Relaxed structures from a DFT study of W on Si's site at the Si core of the basal 30° Shockley partial in SiC (P63mc)

They can include metastable forms and reference structures, such as a clean host or a free molecule. Learned potentials proposed many of the starting structures, and made any amorphous part.

The defect in the dipole's cell (C448Si447W, charge +2), relaxed in r2SCAN:
896
Lattice="19.1785 -20.1684 -0.681 18.2296 20.1684 0.7312 0 0 12.3107" pbc="T T T"
Si 11.868 0.264 0.046
Si 20.806 -2.199 0.13
Si 26.145 -2.132 0.147
C 15.394 -0.33 0.087
C 17.273 -17.956 0.192
Si 20.839 -17.331 0.196
C 20.888 -15.442 0.249
C 20.893 -5.354 0.24
Si 19.098 -4.729 0.228
C 19.047 -2.834 0.157
C 24.404 -2.804 0.171
Si 15.488 -2.219 0.193
C 15.553 -15.434 0.287
Si 19.116 -14.807 0.26
C 19.141 -12.913 0.291
C 24.501 -12.927 0.314
Si 15.586 -12.286 0.326
Si 20.926 -12.29 0.291
C 15.592 -10.404 0.325
C 20.931 -10.398 0.302
Si 17.368 -9.772 0.302
Si 22.711 -9.766 0.322
C 17.361 -7.88 0.284
C 22.704 -7.862 0.315
Si 15.58 -7.26 0.298
Si 20.913 -7.246 0.282
C 15.561 -5.376 0.271
C 26.27 -5.306 0.348
Si 13.78 -4.755 0.311
Si 24.453 -4.703 0.271
C 13.741 -2.863 0.276
Si 10.25 -2.318 0.337
C 13.805 -12.905 0.365
C 10.257 -10.391 0.428
C 26.287 -10.403 0.383
Si 12.037 -9.773 0.376
C 12.033 -7.893 0.357
Si 10.253 -7.284 0.418
Si 26.276 -7.229 0.387
C 10.249 -5.414 0.422
Si 28.069 -9.778 0.45
C 28.065 -7.855 0.476
Si 8.479 -4.785 0.496
Si 29.905 -4.757 0.519
C 8.486 -2.907 0.535
C 31.679 -5.351 0.596
C 29.981 -2.815 0.554
Si 8.668 0.247 0.592
C 3.222 -2.845 0.666
Si 5.002 -2.222 0.65
Si 31.826 -2.174 0.69
C 5.075 -0.327 0.749
C 31.89 -0.294 0.834
Si 3.329 0.313 0.777
Si 35.432 0.326 0.837
Si 30.166 0.35 0.863
C 3.427 2.203 0.874
Si 7.052 2.786 0.938
C 8.848 2.115 0.989
C 30.201 2.23 1.033
Si 33.749 2.852 0.961
C 7.09 4.685 0.996
Si 5.304 5.336 0.964
Si 7.111 7.856 1.04
Si 28.481 2.978 1.143
Si 10.698 5.294 1.122
Si 32.021 5.378 1.071
C 10.69 7.212 1.123
C 28.491 4.824 1.166
Si 26.708 5.424 1.241
C 26.709 7.297 1.233
Si 12.473 7.848 1.206
Si 28.488 7.908 1.173
C 12.465 9.754 1.216
Si 24.927 10.4 1.228
C 24.929 12.28 1.223
Si 12.478 12.908 1.246
C 24.998 2.253 1.317
C 12.497 4.684 1.258
C 23.182 4.753 1.323
Si 16.076 5.349 1.327
Si 21.401 5.375 1.343
C 16.053 7.246 1.283
C 21.384 7.265 1.31
Si 17.829 7.875 1.304
Si 23.153 7.898 1.285
C 17.819 9.765 1.292
C 23.15 9.776 1.266
Si 14.251 10.384 1.261
Si 19.598 10.398 1.292
C 14.255 12.291 1.282
C 19.605 12.292 1.3
Si 17.832 12.913 1.308
Si 23.16 12.909 1.27
C 17.855 14.804 1.34
C 23.175 14.791 1.301
Si 16.09 15.436 1.338
Si 21.414 15.431 1.337
Si 25.048 0.361 1.434
C 14.34 2.19 1.422
C 19.705 2.216 1.427
Si 12.523 2.785 1.353
Si 17.915 2.838 1.426
Si 23.216 2.87 1.372
C 17.865 4.726 1.358
C 16.138 17.334 1.401
Si 17.935 17.965 1.417
C 23.333 -0.299 1.525
Si 19.8 0.322 1.534
C 18.006 19.86 1.496
C 18.057 -0.322 1.574
Si 14.45 0.298 1.6
C 19.933 -17.958 1.721
Si 18.173 -17.325 1.74
C 16.391 -2.846 1.731
C 21.721 -2.824 1.693
Si 18.144 -2.21 1.685
Si 23.479 -2.181 1.683
C 12.662 -0.352 1.694
C 18.216 -15.438 1.794
Si 16.45 -14.801 1.825
Si 21.794 -14.815 1.797
C 21.819 -12.916 1.828
Si 18.253 -12.289 1.835
C 18.259 -10.402 1.84
Si 20.037 -9.769 1.838
C 14.694 -7.881 1.847
C 20.029 -7.872 1.823
Si 18.244 -7.253 1.816
C 18.223 -5.365 1.779
C 23.576 -5.335 1.816
Si 16.437 -4.739 1.792
Si 21.77 -4.72 1.773
C 27.102 -2.75 1.785
Si 12.827 -2.234 1.807
C 16.471 -12.912 1.855
Si 12.924 -12.272 1.915
Si 23.606 -12.297 1.85
C 12.928 -10.398 1.907
C 23.608 -10.397 1.868
Si 14.702 -9.77 1.867
Si 25.39 -9.768 1.913
C 25.384 -7.85 1.919
Si 12.912 -7.265 1.883
Si 23.59 -7.236 1.859
C 12.893 -5.38 1.867
Si 11.113 -4.758 1.944
Si 27.15 -4.705 1.901
Si 9.364 -9.773 1.975
C 9.362 -7.899 1.962
Si 7.59 -7.275 2.022
Si 28.963 -7.244 2.034
C 7.598 -5.401 2.045
C 28.971 -5.296 2.049
C 11.066 -2.832 1.951
Si 5.84 -4.75 2.105
Si 7.666 -2.259 2.117
Si 32.595 -4.73 2.162
C 5.877 -2.857 2.164
C 32.647 -2.825 2.235
Si 2.354 -2.208 2.216
W 29.022 -2.213 2.151
C 7.827 -0.367 2.195
Si 34.46 -2.198 2.27
C 2.422 -0.313 2.294
Si 0.674 0.321 2.317
Si 6.028 0.287 2.277
C 34.524 -0.304 2.366
Si 32.779 0.344 2.402
Si 27.6 0.568 2.357
C 6.126 2.175 2.445
Si 4.346 2.819 2.43
C 29.268 -0.302 2.477
C 32.848 2.222 2.497
C 4.395 4.713 2.487
Si 9.781 2.725 2.619
Si 31.102 2.868 2.571
C 9.791 4.646 2.625
C 31.125 4.748 2.616
Si 8.001 5.306 2.559
C 8.008 7.221 2.584
C 27.625 2.37 2.714
Si 29.371 5.424 2.696
C 29.377 7.295 2.704
Si 9.793 7.844 2.652
C 9.787 9.755 2.679
Si 11.57 10.384 2.745
Si 25.842 2.924 2.83
C 25.829 4.79 2.799
Si 13.395 5.327 2.799
Si 24.051 5.4 2.846
C 13.376 7.231 2.76
C 24.044 7.281 2.821
Si 15.155 7.863 2.81
Si 20.493 7.885 2.846
Si 25.817 7.906 2.778
C 15.145 9.759 2.806
C 20.487 9.77 2.83
C 25.816 9.777 2.759
Si 16.928 10.392 2.829
Si 22.263 10.403 2.81
C 11.569 12.303 2.772
C 16.934 12.291 2.842
C 22.269 12.29 2.811
Si 15.159 12.91 2.831
Si 20.498 12.914 2.839
C 11.607 2.136 2.896
C 22.355 2.23 2.93
Si 15.237 2.823 2.95
C 15.191 4.714 2.867
C 20.527 4.736 2.893
Si 18.743 5.361 2.89
C 18.721 7.255 2.85
C 15.182 14.807 2.862
C 20.519 14.801 2.87
Si 18.755 15.435 2.888
C 18.799 17.33 2.947
C 26.04 -0.246 2.988
Si 22.434 0.339 3.047
C 17.037 2.206 2.975
Si 20.571 2.85 2.952
C 15.402 -0.334 3.131
C 20.695 -0.312 3.092
Si 17.146 0.311 3.088
C 19.045 -2.834 3.238
Si 20.804 -2.198 3.212
C 17.272 -17.955 3.27
Si 20.841 -17.332 3.272
C 20.889 -15.442 3.327
Si 19.117 -14.807 3.338
C 15.562 -5.376 3.346
C 20.892 -5.354 3.32
Si 19.097 -4.729 3.307
C 13.741 -2.867 3.332
C 24.429 -2.791 3.261
Si 15.488 -2.222 3.258
Si 26.186 -2.109 3.296
Si 11.791 0.254 3.295
C 15.554 -15.433 3.364
C 13.806 -12.904 3.442
C 19.141 -12.913 3.369
C 24.499 -12.924 3.391
Si 15.586 -12.285 3.402
Si 20.926 -12.29 3.369
C 15.592 -10.404 3.4
C 20.931 -10.399 3.379
Si 17.368 -9.771 3.379
Si 22.711 -9.767 3.401
C 12.033 -7.893 3.434
C 17.361 -7.88 3.36
C 22.703 -7.863 3.394
Si 15.581 -7.261 3.376
Si 20.913 -7.247 3.361
C 26.272 -5.306 3.438
Si 13.781 -4.758 3.384
Si 24.461 -4.698 3.356
C 10.257 -10.389 3.506
C 26.287 -10.404 3.461
Si 12.037 -9.772 3.452
Si 28.069 -9.777 3.528
Si 10.253 -7.286 3.486
Si 26.276 -7.228 3.47
C 10.248 -5.416 3.492
C 28.065 -7.854 3.554
Si 8.477 -4.79 3.585
Si 29.911 -4.751 3.645
C 8.474 -2.917 3.646
Si 10.229 -2.317 3.598
C 31.682 -5.354 3.676
C 3.222 -2.844 3.738
Si 5.003 -2.221 3.72
C 29.999 -2.831 3.762
Si 31.817 -2.175 3.798
C 5.084 -0.327 3.792
Si 3.333 0.312 3.834
Si 8.594 0.262 3.841
C 31.858 -0.288 3.929
Si 35.433 0.327 3.917
C 3.429 2.202 3.948
Si 7.037 2.801 4.023
Si 33.749 2.853 4.042
Si 5.301 5.341 4.043
Si 30.124 0.392 4.055
C 8.813 2.138 4.085
C 30.207 2.252 4.118
C 7.083 4.695 4.075
Si 32.022 5.379 4.149
Si 7.111 7.855 4.118
C 10.218 -0.507 4.16
Si 28.474 2.942 4.242
C 28.487 4.806 4.247
Si 10.7 5.294 4.196
C 10.691 7.212 4.2
C 12.503 4.688 4.329
Si 26.71 5.421 4.321
C 26.71 7.295 4.31
Si 12.474 7.848 4.283
Si 28.487 7.911 4.252
C 12.465 9.754 4.293
C 23.15 9.776 4.343
Si 14.252 10.384 4.339
Si 24.927 10.401 4.305
C 24.93 12.281 4.3
Si 12.479 12.908 4.328
Si 23.16 12.909 4.345
C 24.997 2.263 4.392
Si 12.537 2.795 4.425
Si 23.217 2.871 4.448
C 17.864 4.725 4.436
C 23.182 4.754 4.4
Si 16.075 5.347 4.405
Si 21.402 5.375 4.42
C 16.052 7.245 4.361
C 21.384 7.265 4.387
Si 17.828 7.875 4.382
Si 23.153 7.899 4.362
C 17.819 9.765 4.37
Si 19.598 10.398 4.37
C 14.256 12.29 4.36
C 19.605 12.292 4.378
Si 17.832 12.912 4.387
C 17.856 14.804 4.418
C 23.175 14.792 4.374
Si 16.091 15.435 4.419
Si 21.414 15.431 4.413
Si 25.097 0.379 4.504
C 14.357 2.191 4.494
C 19.703 2.215 4.507
Si 17.912 2.836 4.505
C 16.141 17.333 4.482
Si 17.936 17.965 4.497
C 23.357 -0.288 4.587
Si 19.79 0.321 4.614
C 18.006 19.859 4.575
C 18.039 -0.32 4.655
Si 14.535 0.297 4.662
C 19.936 -17.959 4.798
Si 18.174 -17.326 4.818
C 16.38 -2.843 4.81
C 21.727 -2.821 4.769
Si 18.137 -2.209 4.763
Si 23.487 -2.172 4.765
C 12.847 -0.367 4.75
C 18.217 -15.439 4.872
Si 16.45 -14.801 4.903
Si 21.791 -14.811 4.876
C 16.47 -12.911 4.933
C 21.817 -12.914 4.906
Si 18.253 -12.288 4.913
Si 23.605 -12.297 4.929
C 18.258 -10.402 4.917
C 23.609 -10.397 4.947
Si 14.707 -9.775 4.945
Si 20.036 -9.769 4.916
C 14.705 -7.894 4.924
C 20.028 -7.872 4.901
Si 18.242 -7.253 4.894
Si 23.591 -7.236 4.936
C 12.927 -5.419 4.944
C 18.219 -5.364 4.857
C 23.577 -5.337 4.893
Si 16.432 -4.737 4.87
Si 21.774 -4.719 4.851
C 27.204 -2.729 4.884
Si 12.872 -2.261 4.881
Si 12.925 -12.27 4.992
C 12.929 -10.396 4.984
Si 25.391 -9.767 4.992
C 9.365 -7.891 5.041
C 25.385 -7.85 4.998
Si 12.929 -7.285 4.961
Si 11.153 -4.837 5.018
Si 27.184 -4.669 4.982
C 11.167 -3.008 5.02
Si 9.366 -9.769 5.054
Si 7.589 -7.277 5.101
Si 28.965 -7.241 5.115
C 7.59 -5.405 5.125
C 28.971 -5.326 5.134
Si 5.83 -4.756 5.184
Si 32.597 -4.729 5.245
C 5.844 -2.87 5.243
Si 7.603 -2.251 5.199
C 32.658 -2.829 5.319
Si 2.361 -2.208 5.294
Si 29.016 -2.135 5.27
C 7.615 -0.358 5.295
Si 34.458 -2.198 5.351
C 2.44 -0.313 5.37
C 34.53 -0.305 5.44
Si 0.682 0.32 5.394
Si 5.931 0.303 5.369
C 29.16 -0.258 5.518
Si 32.786 0.343 5.482
C 6.102 2.189 5.525
Si 4.336 2.831 5.51
C 32.851 2.224 5.575
C 4.389 4.721 5.566
Si 8.003 5.307 5.636
Si 9.8 2.738 5.687
Si 31.106 2.878 5.653
C 9.797 4.653 5.702
C 31.128 4.756 5.694
C 8.008 7.222 5.662
Si 9.793 7.843 5.73
C 27.591 2.375 5.783
Si 29.373 5.428 5.767
C 13.374 7.229 5.839
C 29.378 7.298 5.779
C 9.787 9.755 5.757
C 25.816 9.78 5.836
Si 11.571 10.385 5.824
C 11.57 12.299 5.85
C 10.244 -0.516 5.899
Si 25.833 2.936 5.903
C 15.189 4.713 5.948
C 25.822 4.799 5.879
Si 13.393 5.324 5.88
Si 24.048 5.404 5.923
C 18.722 7.255 5.927
C 24.042 7.285 5.899
Si 15.154 7.862 5.888
Si 20.494 7.885 5.924
Si 25.817 7.908 5.855
C 15.144 9.758 5.884
C 20.487 9.77 5.908
Si 16.928 10.391 5.907
Si 22.263 10.403 5.887
C 16.934 12.29 5.92
C 22.27 12.292 5.889
Si 15.159 12.91 5.91
Si 20.499 12.914 5.917
C 15.184 14.806 5.941
C 20.52 14.802 5.948
C 25.947 -0.285 6.044
C 11.638 2.154 5.955
C 22.359 2.231 6.007
Si 15.234 2.822 6.03
Si 20.574 2.849 6.029
C 20.528 4.736 5.971
Si 18.744 5.361 5.967
Si 18.757 15.435 5.967
C 18.802 17.331 6.025
Si 22.447 0.339 6.114
Si 27.58 0.564 6.146
C 17.034 2.206 6.057
C 15.393 -0.33 6.242
C 20.704 -0.311 6.165
Si 11.868 0.264 6.202
Si 17.141 0.312 6.186
C 17.272 -17.955 6.348
C 19.048 -2.834 6.313
C 24.43 -2.801 6.335
Si 15.488 -2.219 6.348
Si 20.807 -2.199 6.288
Si 26.197 -2.135 6.349
Si 20.839 -17.331 6.351
C 15.553 -15.433 6.442
C 20.888 -15.442 6.405
Si 19.116 -14.807 6.416
C 19.141 -12.913 6.446
Si 20.926 -12.29 6.447
C 17.361 -7.879 6.439
Si 20.913 -7.246 6.438
C 15.561 -5.376 6.426
C 20.893 -5.354 6.396
Si 19.099 -4.729 6.384
Si 24.465 -4.7 6.431
C 13.74 -2.863 6.431
C 13.806 -12.902 6.521
C 24.501 -12.927 6.469
Si 15.586 -12.285 6.481
C 15.592 -10.403 6.481
C 20.931 -10.398 6.457
C 26.287 -10.404 6.539
Si 12.037 -9.772 6.532
Si 17.368 -9.771 6.457
Si 22.711 -9.766 6.478
C 12.033 -7.893 6.512
C 22.703 -7.862 6.472
Si 15.58 -7.26 6.454
Si 26.281 -7.219 6.546
C 26.279 -5.3 6.511
Si 13.78 -4.755 6.467
Si 10.25 -2.318 6.492
C 10.257 -10.39 6.583
Si 28.069 -9.776 6.606
C 28.065 -7.857 6.633
Si 10.253 -7.284 6.573
C 10.249 -5.414 6.577
Si 8.479 -4.785 6.651
Si 29.901 -4.708 6.704
C 8.487 -2.907 6.691
Si 8.668 0.247 6.747
C 31.675 -5.35 6.753
C 3.222 -2.845 6.822
C 29.947 -2.805 6.768
Si 5.002 -2.222 6.806
Si 31.766 -2.187 6.854
C 5.075 -0.327 6.904
Si 3.329 0.313 6.933
C 31.881 -0.294 6.993
Si 35.43 0.326 6.995
C 3.427 2.203 7.029
Si 30.15 0.356 7.077
C 8.848 2.115 7.144
Si 7.052 2.786 7.093
Si 33.748 2.852 7.12
Si 5.304 5.336 7.12
C 30.203 2.245 7.185
C 7.09 4.685 7.151
Si 32.021 5.381 7.228
Si 7.111 7.856 7.195
Si 28.48 2.98 7.302
C 28.491 4.829 7.321
Si 10.698 5.294 7.277
C 10.69 7.212 7.279
Si 28.487 7.909 7.329
C 12.497 4.684 7.413
Si 26.708 5.426 7.397
C 16.053 7.246 7.439
C 26.708 7.298 7.388
Si 12.473 7.849 7.361
Si 23.153 7.899 7.44
C 12.465 9.753 7.371
C 17.819 9.765 7.448
C 23.15 9.776 7.422
Si 14.251 10.385 7.417
Si 19.598 10.398 7.448
Si 24.927 10.401 7.384
C 14.254 12.291 7.437
C 24.929 12.28 7.379
Si 12.477 12.916 7.405
Si 23.16 12.909 7.425
C 24.998 2.252 7.471
Si 12.524 2.785 7.509
Si 23.218 2.869 7.527
C 17.865 4.726 7.513
C 23.182 4.753 7.478
Si 16.076 5.349 7.483
Si 21.402 5.374 7.498
C 21.384 7.265 7.465
Si 17.828 7.875 7.46
C 19.605 12.292 7.455
Si 17.832 12.913 7.464
C 17.856 14.804 7.495
C 23.175 14.791 7.456
Si 16.09 15.436 7.497
Si 21.414 15.431 7.493
Si 25.063 0.357 7.591
C 14.34 2.19 7.577
C 19.705 2.216 7.583
Si 17.915 2.838 7.582
C 16.14 17.333 7.561
Si 17.934 17.965 7.575
C 18.057 -0.321 7.729
C 23.34 -0.298 7.68
Si 19.801 0.322 7.689
C 18.005 19.86 7.651
C 21.726 -2.823 7.847
Si 18.143 -2.21 7.84
Si 23.49 -2.181 7.839
C 12.662 -0.352 7.849
Si 14.45 0.298 7.755
C 19.933 -17.958 7.876
Si 18.173 -17.325 7.895
C 18.217 -15.438 7.949
C 18.223 -5.365 7.934
Si 16.437 -4.739 7.947
Si 21.774 -4.72 7.928
C 16.391 -2.846 7.887
Si 16.45 -14.801 7.98
Si 21.794 -14.815 7.953
C 16.471 -12.912 8.011
C 21.819 -12.916 7.984
Si 18.253 -12.289 7.99
Si 23.606 -12.296 8.005
C 18.259 -10.402 7.995
C 23.609 -10.397 8.023
Si 14.702 -9.77 8.022
Si 20.037 -9.769 7.993
C 14.694 -7.881 8.002
C 20.028 -7.873 7.979
Si 12.912 -7.265 8.039
Si 18.244 -7.253 7.971
Si 23.592 -7.235 8.014
C 12.893 -5.38 8.022
C 23.579 -5.336 7.971
C 27.207 -2.721 7.963
Si 12.827 -2.234 7.963
Si 12.924 -12.272 8.071
C 12.928 -10.398 8.063
Si 9.364 -9.773 8.131
Si 25.391 -9.765 8.068
C 9.362 -7.899 8.118
C 25.386 -7.849 8.073
Si 11.113 -4.758 8.099
Si 27.188 -4.66 8.055
C 11.066 -2.832 8.106
Si 7.59 -7.275 8.178
Si 28.966 -7.233 8.188
C 7.598 -5.401 8.201
C 28.974 -5.32 8.205
Si 5.84 -4.75 8.261
Si 32.589 -4.726 8.316
C 5.877 -2.856 8.319
Si 7.667 -2.259 8.272
Si 29.045 -2.157 8.297
C 32.636 -2.825 8.387
Si 2.355 -2.208 8.372
Si 34.443 -2.199 8.424
C 7.827 -0.367 8.351
C 2.422 -0.313 8.449
Si 6.028 0.287 8.432
C 34.524 -0.305 8.521
Si 0.674 0.321 8.472
Si 27.63 0.555 8.505
C 29.271 -0.294 8.609
Si 32.774 0.336 8.557
C 6.126 2.175 8.6
Si 4.346 2.819 8.585
C 4.395 4.713 8.643
C 32.847 2.221 8.653
Si 31.099 2.869 8.724
Si 8.001 5.307 8.714
C 8.008 7.221 8.739
Si 9.781 2.725 8.775
C 9.791 4.646 8.78
C 31.126 4.751 8.772
Si 9.793 7.844 8.808
C 9.787 9.755 8.834
C 27.62 2.368 8.863
Si 29.371 5.424 8.851
C 13.376 7.231 8.915
C 29.377 7.296 8.86
Si 25.817 7.907 8.933
C 25.816 9.777 8.915
Si 11.57 10.386 8.901
C 11.569 12.3 8.927
Si 25.849 2.924 8.98
C 15.191 4.714 9.022
C 20.527 4.736 9.049
C 25.827 4.792 8.954
Si 13.395 5.327 8.954
Si 18.744 5.361 9.045
Si 24.052 5.4 9
C 18.721 7.255 9.005
C 24.043 7.282 8.977
Si 15.155 7.863 8.966
Si 20.493 7.885 9.002
C 15.145 9.759 8.962
C 20.486 9.77 8.985
Si 16.928 10.392 8.984
Si 22.263 10.403 8.965
C 16.933 12.291 8.998
C 22.269 12.29 8.967
Si 15.157 12.911 8.986
Si 20.498 12.914 8.995
C 15.181 14.808 9.018
C 20.519 14.801 9.026
Si 18.755 15.435 9.044
C 26.053 -0.247 9.145
C 11.607 2.136 9.051
C 17.037 2.206 9.13
C 22.356 2.23 9.085
Si 15.237 2.823 9.105
Si 20.572 2.85 9.107
C 18.8 17.329 9.103
C 20.698 -0.311 9.247
Si 17.146 0.311 9.243
Si 22.439 0.339 9.199
C 15.402 -0.334 9.286
C 17.273 -17.956 9.425
Si 20.841 -17.332 9.427
C 19.045 -2.834 9.392
C 24.441 -2.789 9.41
Si 15.488 -2.222 9.413
Si 20.804 -2.199 9.364
Si 26.217 -2.116 9.414
C 15.554 -15.433 9.519
C 20.889 -15.442 9.482
Si 19.117 -14.807 9.493
C 19.141 -12.913 9.524
C 24.499 -12.924 9.547
Si 20.926 -12.291 9.524
C 20.931 -10.399 9.535
Si 17.368 -9.772 9.534
C 17.361 -7.88 9.515
C 22.703 -7.864 9.548
Si 15.581 -7.261 9.531
Si 20.913 -7.247 9.515
C 15.561 -5.376 9.501
C 20.892 -5.355 9.473
Si 13.781 -4.758 9.539
Si 19.098 -4.729 9.462
Si 24.47 -4.694 9.506
C 13.741 -2.867 9.488
Si 11.791 0.254 9.45
C 13.806 -12.905 9.599
Si 15.586 -12.286 9.557
C 15.592 -10.404 9.555
C 26.287 -10.404 9.616
Si 12.036 -9.773 9.608
Si 22.711 -9.767 9.555
C 12.033 -7.893 9.589
Si 10.253 -7.286 9.641
Si 26.281 -7.219 9.62
C 10.248 -5.416 9.647
C 26.28 -5.301 9.585
C 10.257 -10.39 9.662
Si 28.069 -9.776 9.682
C 28.065 -7.857 9.707
Si 8.477 -4.79 9.74
C 31.673 -5.35 9.83
Si 29.898 -4.71 9.772
C 8.474 -2.917 9.802
C 29.938 -2.808 9.843
Si 10.229 -2.317 9.753
C 3.223 -2.844 9.893
Si 5.003 -2.221 9.875
Si 31.758 -2.184 9.928
C 5.084 -0.327 9.947
Si 3.333 0.312 9.99
Si 8.594 0.262 9.996
C 31.863 -0.292 10.088
Si 35.434 0.326 10.069
Si 30.113 0.36 10.146
C 3.429 2.202 10.104
C 8.813 2.138 10.241
Si 7.037 2.802 10.178
Si 33.748 2.852 10.193
C 7.082 4.695 10.23
Si 5.301 5.341 10.198
C 10.218 -0.507 10.315
C 30.205 2.239 10.267
Si 32.021 5.377 10.304
Si 7.111 7.856 10.273
Si 28.475 2.935 10.383
C 28.486 4.802 10.402
Si 10.7 5.294 10.351
C 10.691 7.212 10.355
Si 12.474 7.848 10.438
Si 28.487 7.91 10.407
C 12.465 9.753 10.449
C 24.998 2.263 10.545
C 12.503 4.688 10.485
Si 26.711 5.42 10.474
C 16.052 7.245 10.517
C 21.384 7.265 10.542
C 26.71 7.295 10.465
Si 17.828 7.875 10.537
Si 23.153 7.899 10.517
C 17.818 9.765 10.525
C 23.15 9.776 10.499
Si 14.251 10.386 10.494
Si 19.598 10.398 10.526
Si 24.927 10.401 10.46
C 14.254 12.291 10.515
C 19.605 12.292 10.533
C 24.93 12.281 10.455
Si 12.476 12.916 10.479
Si 17.832 12.913 10.542
Si 23.16 12.909 10.501
C 23.176 14.792 10.529
Si 25.104 0.379 10.647
C 14.357 2.191 10.649
Si 12.537 2.795 10.58
Si 23.219 2.871 10.602
C 17.864 4.725 10.592
C 23.182 4.754 10.555
Si 16.075 5.347 10.561
Si 21.402 5.375 10.575
C 17.855 14.804 10.573
Si 16.09 15.435 10.571
Si 21.414 15.431 10.568
C 16.138 17.333 10.633
C 23.363 -0.288 10.742
C 19.703 2.215 10.662
Si 17.912 2.836 10.66
Si 17.933 17.965 10.65
C 18.007 19.859 10.73
C 18.039 -0.32 10.81
Si 14.535 0.297 10.817
Si 19.79 0.321 10.768
C 21.723 -2.821 10.92
Si 18.137 -2.209 10.918
Si 23.482 -2.173 10.902
C 12.847 -0.367 10.906
C 19.936 -17.96 10.953
Si 18.174 -17.326 10.972
C 18.217 -15.439 11.027
Si 21.791 -14.811 11.031
Si 18.242 -7.253 11.049
C 18.22 -5.364 11.012
C 23.577 -5.338 11.043
Si 16.432 -4.737 11.026
Si 21.773 -4.719 11.003
C 16.38 -2.843 10.965
C 27.185 -2.734 11.043
Si 12.872 -2.261 11.036
Si 16.45 -14.802 11.058
C 16.471 -12.912 11.089
C 21.817 -12.914 11.062
Si 12.924 -12.271 11.148
Si 18.253 -12.289 11.068
Si 23.605 -12.297 11.084
C 12.928 -10.397 11.14
C 18.258 -10.402 11.073
C 23.609 -10.397 11.102
Si 14.707 -9.776 11.1
Si 20.037 -9.769 11.071
Si 25.391 -9.767 11.145
C 14.705 -7.894 11.08
C 20.028 -7.872 11.056
C 25.385 -7.85 11.149
Si 12.929 -7.285 11.116
Si 23.591 -7.236 11.089
C 12.927 -5.419 11.1
Si 27.178 -4.669 11.128
Si 9.366 -9.769 11.209
C 9.365 -7.891 11.196
Si 11.153 -4.837 11.173
C 11.167 -3.009 11.176
Si 7.589 -7.277 11.257
Si 28.964 -7.243 11.262
C 7.59 -5.406 11.281
C 28.969 -5.324 11.278
Si 5.83 -4.756 11.339
Si 28.989 -2.136 11.319
Si 32.594 -4.73 11.386
C 5.844 -2.87 11.399
Si 7.603 -2.251 11.354
Si 2.361 -2.208 11.449
C 32.647 -2.83 11.455
Si 34.455 -2.198 11.496
C 7.615 -0.358 11.451
C 2.44 -0.313 11.525
Si 0.682 0.319 11.549
Si 5.931 0.303 11.524
C 34.533 -0.305 11.595
Si 32.791 0.341 11.615
C 29.16 -0.269 11.663
C 6.102 2.189 11.68
C 32.852 2.222 11.729
Si 4.336 2.831 11.665
C 4.389 4.721 11.721
Si 9.8 2.738 11.842
Si 31.104 2.867 11.792
Si 8.003 5.307 11.791
C 8.008 7.222 11.817
C 27.592 2.372 11.936
C 9.797 4.653 11.857
C 31.126 4.747 11.851
Si 29.372 5.425 11.92
C 29.377 7.296 11.934
Si 9.793 7.843 11.885
C 9.787 9.755 11.912
C 25.822 4.797 12.034
Si 13.393 5.324 12.035
C 13.374 7.229 11.994
Si 15.154 7.862 12.044
Si 25.817 7.907 12.01
C 15.144 9.758 12.039
C 25.817 9.779 11.992
Si 11.57 10.385 11.977
Si 22.263 10.403 12.043
C 11.569 12.299 12.004
C 22.27 12.291 12.044
C 10.244 -0.516 12.054
C 11.638 2.154 12.111
Si 25.832 2.935 12.055
C 15.189 4.713 12.103
C 20.528 4.736 12.126
Si 18.744 5.361 12.122
Si 24.048 5.404 12.078
C 18.722 7.255 12.083
C 24.042 7.284 12.054
Si 20.494 7.885 12.079
C 20.487 9.77 12.063
Si 16.928 10.391 12.062
C 16.933 12.29 12.076
Si 15.158 12.91 12.062
Si 20.499 12.915 12.072
C 15.182 14.806 12.095
C 20.52 14.802 12.103
Si 18.756 15.435 12.121
C 25.951 -0.28 12.21
C 17.035 2.206 12.212
C 22.359 2.23 12.162
Si 15.234 2.822 12.185
Si 20.574 2.849 12.184
C 18.802 17.331 12.179
C 20.703 -0.312 12.319
Si 17.141 0.312 12.341
Si 22.446 0.339 12.266
Si 27.592 0.565 12.289
